Simulation summary

tetragonal lead titanate (#99), phosphorus replacing oxygen, at the 2c position, 2 × Ti at ⟨d⟩ = 1.97 Å
functional: r2SCAN meta-GGA
nearest-neighbor P-Ti distance (charge state -1): 2.28 Å
magnitude of the P displacement from its lattice site for defect charge -1: 0.25 Å